one Ag adatom on Si(111):Cl (one Cl on each surface Si) was studied in r2SCAN+rVV10 (remark: this method missed its lab check on metal adatoms), where its adsorption energy from the free atom (negative if bound) equals -1.087 eV.

Within HSE06+D3(BJ)//r2SCAN+rVV10, a single Ti adatom on bare anatase TiO2(101) (remark: the same calculation in r2SCAN+rVV10 missed its lab check on metal adatoms; the adatom is metastable, as it's lower once it enters or rearranges the surface; the program warned about an electronic state) is found to have an adsorption energy from the free atom (negative if bound) of -4.651 eV.

Within GGA-PBEsol, a lone Al adatom on biaxially stretched single-layer WSe2 (3% tensile strain) (remark: the same calculation in r2SCAN+rVV10 missed its lab check on metal adatoms) is found to have an adsorption energy from the free atom (negative if bound) of -1.405 eV.

Within GGA-PBEsol, a single Mn adatom on graphene under 1.5% of biaxial tension (remark: the same calculation in r2SCAN+rVV10 missed its lab check on metal adatoms; a closer site of lower spin may have been missed) is found to have an adsorption energy from the free atom (negative if bound) of -0.590 eV.

a lone Ni adatom on otherwise adsorbate-free α-Al2O3(0001) was studied in r2SCAN+rVV10 (remark: this method missed its lab check on metal adatoms; functionals disagree on its spin), where its adsorption energy from the free atom (negative if bound) equals -2.034 eV.

Within GGA-PBEsol, the Au adatom on single-layer 1T-ZrS2 (remark: the same calculation in r2SCAN+rVV10 missed its lab check on metal adatoms) is found to have an adsorption energy from the free atom (negative if bound) of -2.206 eV.

a single Cr adatom on monolayer WS2 was studied in GGA-PBEsol (remark: the same calculation in r2SCAN+rVV10 missed its lab check on metal adatoms; a closer site of lower spin may have been missed), where its adsorption energy from the free atom (negative if bound) equals -1.232 eV.

a single O adatom on V(110) was studied in RPBE (remark: not checked against measurements; the slab's magnetism may be an artefact), where its adsorption energy from the free atom (negative if bound) equals -7.710 eV.

a single P adatom on monolayer MoTe2 was studied in rev-vdW-DF2 (remark: not checked against measurements), where its adsorption energy from the free atom (negative if bound) equals -0.817 eV.

Within r2SCAN+rVV10, a boron adatom on zinc (0001) (remark: not checked against measurements; the adatom is metastable, as it's lower once it enters or rearranges the surface; the adatom is partly embedded, or the surface buckles under it) is found to have an adsorption energy from the free atom (negative if bound) of -3.128 eV.

an antimony adatom on iridium (100) was studied in RPBE (remark: not checked against measurements), where its adsorption energy from the free atom (negative if bound) equals -4.956 eV.

Within GGA-PBEsol, an isolated tungsten adatom on the (110) surface of tantalum subjected to 3% tensile biaxial strain (remark: the same calculation in r2SCAN+rVV10 missed its lab check on metal adatoms) is found to have an adsorption energy from the free atom (negative if bound) of -7.372 eV.

Within r2SCAN+rVV10, one adsorbed W atom on a (0001)-oriented Ti substrate compressed by 3% along both in-plane directions (remark: this method missed its lab check on metal adatoms; functionals disagree on its spin; the clean slab's structure differs between functionals) is found to have an adsorption energy from the free atom (negative if bound) of -5.692 eV.

a hafnium adatom on molybdenum (100) was studied in RPBE (remark: the same calculation in r2SCAN+rVV10 missed its lab check on metal adatoms; probably depends on the cell's size), where its adsorption energy from the free atom (negative if bound) equals -6.265 eV.

a sulfur adatom on ruthenium (10-10) was studied in RPBE (remark: not checked against measurements; the program warned about an electronic state; the slab's magnetism may be an artefact), where its adsorption energy from the free atom (negative if bound) equals -5.420 eV.

Within GGA-PBEsol, one adsorbed Mo atom on a (111)-oriented Pt substrate compressed by 3% along both in-plane directions (remark: the same calculation in r2SCAN+rVV10 missed its lab check on metal adatoms; functionals disagree on its spin) is found to have an adsorption energy from the free atom (negative if bound) of -4.946 eV.

a zinc adatom on zirconium (0001) was studied in GGA-PBEsol (remark: the same calculation in r2SCAN+rVV10 missed its lab check on metal adatoms), where its adsorption energy from the free atom (negative if bound) equals -1.773 eV.

a single Ta adatom on monolayer h-BN was studied in GGA-PBEsol (remark: the same calculation in r2SCAN+rVV10 missed its lab check on metal adatoms; functionals disagree on its spin), where its adsorption energy from the free atom (negative if bound) equals -1.122 eV.

a lead adatom on palladium (111) was studied in r2SCAN+rVV10 (remark: this method missed its lab check on metal adatoms; the slab's magnetism may be an artefact), where its adsorption energy from the free atom (negative if bound) equals -4.758 eV.

a single Hf adatom on TiN(111), with a full layer of O in the places of the next N was studied in rev-vdW-DF2 (remark: the same calculation in r2SCAN+rVV10 missed its lab check on metal adatoms; an idealized termination), where its adsorption energy from the free atom (negative if bound) equals -6.564 eV.

Within HSE06+D3(BJ)//r2SCAN+rVV10, the Sn adatom on single-layer 1T-SnS2 (remark: the same calculation in r2SCAN+rVV10 missed its lab check on metal adatoms; the program warned about an electronic state; may depend on the cell and k-mesh) is found to have an adsorption energy from the free atom (negative if bound) of -2.231 eV.

Within RPBE, a sulfur adatom on hafnium (0001) (remark: not checked against measurements; the program warned about an electronic state; the slab's magnetism may be an artefact) is found to have an adsorption energy from the free atom (negative if bound) of -6.273 eV.

an isolated aluminum adatom on the (111) surface of rhodium subjected to 1.5% tensile biaxial strain was studied in RPBE (remark: the same calculation in r2SCAN+rVV10 missed its lab check on metal adatoms), where its adsorption energy from the free atom (negative if bound) equals -4.041 eV.

Within rev-vdW-DF2, a single Cl adatom on bare MgO(100) (remark: not checked against measurements) is found to have an adsorption energy from the free atom (negative if bound) of -1.471 eV.

a single Zn adatom on bare AlN(10-10) was studied in r2SCAN+rVV10 (remark: this method missed its lab check on metal adatoms), where its adsorption energy from the free atom (negative if bound) equals -1.078 eV.

a lone Ti adatom on biaxially stretched single-layer MoS2 (3% tensile strain) was studied in r2SCAN+rVV10 (remark: this method missed its lab check on metal adatoms; functionals disagree on its spin), where its adsorption energy from the free atom (negative if bound) equals -2.718 eV.

Within r2SCAN+rVV10, a single Na adatom on bare NiSi(010), in the setting Pnma, whose b is the shortest axis (remark: this method missed its lab check on metal adatoms; the thin slab distorts; the surface is metastable, as it has a lower form) is found to have an adsorption energy from the free atom (negative if bound) of -2.375 eV.

Within rev-vdW-DF2, a single O adatom on bare GaAs(110) (remark: not checked against measurements) is found to have an adsorption energy from the free atom (negative if bound) of -4.633 eV.

a single Pt adatom on bare InAs(110) was studied in r2SCAN+rVV10 (remark: this method missed its lab check on metal adatoms; the adatom is metastable, as it's lower once it enters or rearranges the surface), where its adsorption energy from the free atom (negative if bound) equals -4.932 eV.

a single Bi adatom on Mg(0001) was studied in RPBE (remark: the same calculation in r2SCAN+rVV10 missed its lab check on metal adatoms), where its adsorption energy from the free atom (negative if bound) equals -2.453 eV.

Within RPBE, an isolated Al adatom on Al(111) with in-surface Ag at a concentration of 1/4 ML (remark: the same calculation in r2SCAN+rVV10 missed its lab check on metal adatoms; the added element's arrangement is assumed) is found to have an adsorption energy from the free atom (negative if bound) of -2.287 eV.

Within r2SCAN+rVV10, a single Fe adatom on bare GaN(10-10) (remark: this method missed its lab check on metal adatoms; a lower site may have been missed; the adatom is metastable, as it's lower once it enters or rearranges the surface) is found to have an adsorption energy from the free atom (negative if bound) of -2.874 eV.